Simulation summary

Task: estimate the ωB97X-D3(BJ) result for the reactant adduct in the vapor-phase protolysis step SiF4 + HN(CH3)2 → SiF3N(CH3)2 + HF (multiplicity: singlet).
Answer: Si-F distance (bond that the reaction breaks) 1.61 Å, Si-F Mayer bond order (bond that the reaction breaks) 1.06, H-N distance (bond that the reaction breaks) 1.02 Å, H-N Mayer bond order (bond that the reaction breaks) 0.94, Si-N distance (bond that the reaction forms) 2.07 Å and Si-N Mayer bond order (bond that the reaction forms) 0.62

Q: What does r2SCAN on HSE06 geometries give for a Sr-for-Hf substitution adjacent to a H interstitial (Sr_Hf–H_i) in monoclinic HfO2 (P2_1/c, monoclinic) (charge 0, spin 1/2, about C1 symmetry, nucleus: O with 2 Hf at 2.03 to 2.10 Å, 1 O at 2.08 Å and 1 Sr at 2.36 Å, with the most spin) (remark: this charge is never the stable one)?
A: The quadrupole coupling eQVzz/h of ¹⁷O is -8.33 MHz and the net spin on the atom (in its Voronoi cell) is 0.529 electrons.

Q: What does HSE06 on r2SCAN geometries give for an O atom (bonded to 1 In, 1 Ga and 2 Zn at 1.88 to 2.19 Å) in amorphous phase of In-Ga-Zn-O with 2:1:3 cation stoichiometry (quenched sample no. 6, free of defects) (remark: such values missed their lab check; a learned potential made the glass)?
A: The quadrupole coupling C_Q of ¹⁷O is -2.63 MHz.

Q: What does ωB97M-V//ωB97X-D3(BJ) give for the gas-phase dissociative ionization e⁻ + ScCl3(NMe3) → ScCl2(NMe3) + Cl⁺ + 2 e⁻ (remark: not checked against measurements)?
A: The thermochemical threshold energy at 0 K is 18.34 eV.

Q: What does DFT (PBEsol) give for a Σ7 (321)[-111] symmetric tilt boundary in fcc Au doped substitutionally with Bi (1 Bi/(0.32 nm² GB), tension ⊥ GB, T = 0 K, fixed lateral cell, 44-site bicrystal, min. width 5.1 Å, GB–GB distance 12 Å, ε vs. clean bicrystal length, tension > 0) (remark: not fully relaxed)?
A: The normal stress (at 15% strain) is 6.6 GPa, the normal stress (at 18% strain) is 6.3 GPa and the normal stress (at 21% strain) is 6.2 GPa.

Q: What does rev-vdW-DF2 give for the band of the C-H stretch of CH3 bonded to N (the 5th highest in wavenumber of 7 such; 2 modes per cell) at the reacting site after the step Ta(NMe2)5 → Ta(NMe2)4* + NMe2* on adsorbate-free Ru(0001) (simulation cell of 1.0 nm²) (remark: such values missed their lab check in r2SCAN+rVV10; the product may have lower forms)?
A: The harmonic wavenumber (intensity-weighted mean) is 2814 cm-1.

Q: What does r2SCAN meta-GGA give for an In atom (bonded to 6 O; 3.99 Å from the defect) at an O vacancy holding one H (charge +1; as H on metal; the missing O was bonded to 1 In and 2 Ga; nearest metals Ga at 1.6 Å, Ga at 2.0 Å, In at 2.5 Å, Ga at 3.3 Å and Ga at 3.6 Å) in In-Ga-O in the amorphous phase (In:Ga at. ratio 1:5) (remark: not checked against measurements; a learned potential made the glass; without the cell's charged background, about 0.2 eV higher per unit of positive charge; with the core hole its sign may differ)?
A: The initial-state In 1s binding-energy shift (relative to its element's mean in the defect-free film) is 0.28 eV and the initial-state In 1s binding-energy shift (relative to the same atom without the defect) is 0.11 eV.

Task: estimate the r2SCAN+rVV10 result for tetragonal P4mm BaTiO3 (001) grown on a SrO-terminated SrRuO3(001) bottom electrode and capped with an Au(001) top electrode, in short circuit (17 cation planes thick, ending in TiO2, cubic perovskite SrRuO3 and fcc Au strained to fit the film, abrupt single-domain model, polarized away from the top interface, at the interface that the polarization points away from) (remark: not checked against measurements).
Answer: areal density of contacts from the film's O to the electrode's Au 12.7 per nm², shortest length of contacts from the film's O to the electrode's Au 2.40 Å, mean length of contacts from the film's O to the electrode's Au 2.40 Å, areal density of contacts from the film's Ti to the electrode's Au 25.4 per nm², shortest length of contacts from the film's Ti to the electrode's Au 3.21 Å and mean length of contacts from the film's Ti to the electrode's Au 3.21 Å

Task: estimate the r2SCAN + T-matrix and Boltzmann transport result for a Ce-for-Ga substitution (Ce_Ga) in β-Ga2O3 (C2/m, monoclinic) (octahedral Ga site, +1 charge state, phonon-carrier scattering neglected, defect concentration 1×10²⁰ cm⁻³, 300 K, RTA) (remark: this method missed its lab check on dopants that give free carriers; the defect's scattering is probably a little low).
Answer: phonon frequency (below which 50% of the heat is carried) 2.2 THz and phonon mean free path (below which 50% of the heat is carried) 41 nm

Q: What does HSE06 on r2SCAN geometries give for an O atom (bonded to 4 Zn; 2.60 Å from the defect) at an O vacancy holding two H (charge 0; as two H on metals; the missing O was bonded to 2 In and 2 Zn; nearest metals Zn at 2.1 Å, In at 2.3 Å, In at 2.5 Å, In at 3.0 Å and Zn at 3.3 Å) in In-Zn-O in the amorphous phase (In:Zn at. ratio 2:1) (remark: such values missed their lab check; a learned potential made the glass; includes a lasting rearrangement of the glass)?
A: The quadrupole coupling C_Q of ¹⁷O is 2.42 MHz.

Q: What does r2SCAN + T-matrix and Boltzmann transport give for Co on Ge's site in diamond-cubic Ge (Fd-3m) (neutral, 1 unpaired electron, 1e20 defects/cm³, 300 K, relaxation-time approximation) (remark: this method missed its lab check; leaves out scattering by the defect's spin or reorientation)?
A: The phonon frequency (below which 50% of the heat is carried) is 1.1 THz and the phonon mean free path (below which 50% of the heat is carried) is 380 nm.

Task: estimate the r2SCAN with HSE06 band edges result for Ge on Se's site in zinc-blende ZnSe (F-43m) (in the growth that favours it most, with chemical potentials relative to the elements of 0 eV for Ge and -1.7 eV for Se) (remark: not checked against measurements).
Answer: formation energy with Fermi level at valence band top (charge +3) 1.26 eV

Task: estimate the r2SCAN+rVV10 result for acetic acid (CH3COOH) on pristine GaSb(110) (intact molecule, surface coverage 0.63 nm^-2) (remark: this method missed its lab check).
Answer: adsorption energy (negative if bound) -0.98 eV

Q: What does r2SCAN+rVV10 give for Si_Ga at the 180° domain wall parallel to (11-20) in hexagonal wurtzite GaN ((11-20) armchair IDB, defect in the +1 charge state, 114 Å² of wall per defect, wall constrained to stay flat while moving) (remark: not checked against measurements)?
A: The barrier for the same area of wall without the defect is 2.263 eV.

Q: What does r2SCAN on HSE06 geometries give for Ge on Y's site next to Ge on Y's site in cubic Y2O3 (Ia-3) (charge -1, spin 1/2, on the Y site with 6 O at a mean 2.28 Å and the Y site with 6 O at a mean 2.28 Å, about C1 symmetry, nucleus: O with 1 Ge at 1.78 Å and 2 Y at 2.22 to 2.50 Å, 1.78 Å from the atom with the most spin) (remark: this charge is never the stable one)?
A: The quadrupole coupling eQVzz/h of ¹⁷O is -4.95 MHz and the net spin on the atom (in its Voronoi cell) is 0.103 electrons.

Q: What does DFT (PBEsol) give for erbium-doped ZrO2 in the polar Pca2_1 phase, Er on 6.25% of cation sites with compensating V_O on 1.56% of O sites (ε = -2% (biaxial), (111) film, Zr30Er2O63 SQS supercell, uniform P reversal along the tetragonal-mediated path) (remark: not checked against measurements)?
A: The switching barrier is 26.3 meV per formula unit, the energy of the reversed state relative to the start, with the dopants left in place is 12.6 meV per formula unit and the spontaneous polarization (half the charge switched along c) is 51.4 μC/cm².

Q: What does rev-vdW-DF2 give for the band of the Si-H stretch of SiH bonded to three Si (2 modes per cell) beside the reacting site before the step Ge2H6(g) → GeH3* + GeH3* (at two bonded surface atoms (bare Si and bare Ge)) on otherwise H-terminated Si(110) (simulation cell of 1.3 nm²)?
A: The harmonic wavenumber (intensity-weighted mean) is 2064 cm-1.

Task: estimate the RPBE on r2SCAN geometries result for an In atom inserted into amorphous Ni50Ta50 (starting positions at the largest voids, after relaxation, mean over sites) (remark: the same calculation in r2SCAN missed its lab check; a learned potential made the glass; single hops understate the barrier to diffusion).
Answer: barrier of the easiest single hop 1.66 eV

Q: What does r2SCAN+rVV10 give for a slab model of the orthorhombic Pca21 Hf0.5Zr0.5O2 (100) surface (free-standing, 6 cation layers) (c as polar axis, alternating Hf and Zr planes, 1×2 cell, no passivation, 2 Ga for Hf with 1 O vacancy per cell of 51 Å², dopants in the top cation layer at the face lower in vacuum level before doping) (remark: not checked against measurements; the doped film is only metastable)?
A: The mean change on doping in the bond vectors of cation layer 1 (counted from the face with the higher vacuum level before doping) is 0.00 Å, the mean change on doping in the bond vectors of cation layer 2 (counted from the face with the higher vacuum level before doping) is 0.01 Å, the mean change on doping in the bond vectors of cation layer 3 (counted from the face with the higher vacuum level before doping) is 0.01 Å, the mean change on doping in the bond vectors of cation layer 4 (counted from the face with the higher vacuum level before doping) is 0.04 Å, the mean change on doping in the bond vectors of cation layer 5 (counted from the face with the higher vacuum level before doping) is 0.13 Å and the mean change on doping in the bond vectors of cation layer 6 (counted from the face with the higher vacuum level before doping) is 0.63 Å.

Q: What does r2SCAN meta-GGA give for an Os-for-Al substitution (Os_Al) in alpha-Al2O3 (R-3c, rhombohedral) (lowest-energy structure taken separately for each charge) (remark: not checked against measurements)?
A: The relaxation volume (charge -1, Fermi level at the valence band top) is 9.1 Å³, the relaxation volume (charge -1, Fermi level at the conduction band bottom) is 1.1 Å³, the slope of the formation energy with tensile biaxial strain in the (001) plane (charge -1, Fermi level at the valence band top) is -314 meV/% and the slope of the formation energy with tensile strain under uniaxial stress along [100] (charge -1, Fermi level at the valence band top) is -111 meV/%.

Task: estimate the r2SCAN+rVV10 result for perovskite-structured PbSnO3 (R3c phase, no external stress, a ≤ b ≤ c in pseudocubic notation) (remark: this method missed its lab check; the cell is polar, so this may be a frozen ferroelectric's response).
Answer: soft-mode share of the ionic permittivity along b 0.39 and soft-mode share of the ionic permittivity along c 0.39

Q: What does PBEsol on r2SCAN geometries give for an Os-for-P substitution (Os_P) in MoP (P-6m2, hexagonal) (remark: not checked against measurements)?
A: The solution energy (against bulk Os and bulk P) is 5.28 eV.

Q: What does optB88-vdW//rev-vdW-DF2 give for H adsorbed at the Ni termination of δ-Ni2Si(100) (b < a < c axis convention) in the presence of 5.7 pre-adsorbed I per nm² (A = 1.05 nm²) (remark: the same calculation in rev-vdW-DF2 missed its lab check on clean surfaces)?
A: The formation energy (against H2(g)) is -0.12 eV and the change in adsorption energy from the clean surface (positive if weaker) is 0.10 eV.

Q: What does LAK on r2SCAN geometries give for V-doped SiGe (F-43m, 7.3×10²⁰ cm⁻³, 3.12% of Si sites substituted) (neutral dopants arranged periodically in an ordered alloy, fixed undoped r2SCAN cell, without spin-orbit interaction) (remark: not checked against measurements)?
A: The Fermi level below the valence band edge (undoped host with as many holes in jellium) is 0.289 eV.